* Fe12Sc [I4/mmm]: r²SCAN electronic DOS in a window of about ±0.4 eV centered on the Fermi energy 0.618 states/eV per atom, near-E_F spin polarization -22.69 %, max. atomic spin moment m_s 2.670 Bohr magnetons
* Ge3SiC4 [Pm], neutral C_{Ge} (1-fold site), 32-atom cell: optB88-vdW electronic DOS in a window of about ±0.4 eV centered on the Fermi energy 0.233 states/eV per atom
* SnSi6CGe6 [Cm], As_{Ge} (site 6 of 6), 1 in 18: HSE06 electronic DOS in a window of about ±0.4 eV centered on the Fermi energy 0.045 states/eV per atom
* Al4Cu2Ag [R-3m]: AM05 electronic DOS in a window of about ±0.4 eV centered on the Fermi energy 0.292 states/eV per atom
* B2 PdMn [Pm-3m], Sb_{Mn}, 1 in 16: LDA electronic DOS in a window of about ±0.4 eV centered on the Fermi energy 0.685 states/eV per atom, near-E_F spin polarization -1.48 %, net spin magnetisation per cell 3.361 Bohr magnetons, max. atomic spin moment m_s 3.658 Bohr magnetons
* Pb2Pd3Te2 [Pmmn], neutral V_{Pd} (10-fold site), 28-atom cell: r²SCAN+rVV10 electronic DOS in a window of about ±0.4 eV centered on the Fermi energy 0.310 states/eV per atom
* ZrHf5N5 [C2/m]: r²SCAN electronic DOS in a window of about ±0.4 eV centered on the Fermi energy 0.337 states/eV per atom
* LaMg4Ba3 [P4/mmm], Zr_{La}, 1 in 4: HSE06 electronic DOS in a window of about ±0.4 eV centered on the Fermi energy 0.795 states/eV per atom
* AgPd2Y5 [Fmmm], neutral V_{Y} (3-fold site), 32-atom cell: PBEsol electronic DOS in a window of about ±0.4 eV centered on the Fermi energy 1.112 states/eV per atom
* Mn2NbHf [P4/mmm]: LDA electronic DOS in a window of about ±0.4 eV centered on the Fermi energy 0.893 states/eV per atom, max. atomic spin moment m_s 0.003 Bohr magnetons
* WCo2Pt [Cmcm]: PBEsol electronic DOS in a window of about ±0.4 eV centered on the Fermi energy 0.912 states/eV per atom, E_mix (ref. WCo3 and WPt3, both P63/mmc) -34.09 meV/atom
* RuB2 [Pmmn]: rSCAN electronic DOS in a window of about ±0.4 eV centered on the Fermi energy 0.231 states/eV per atom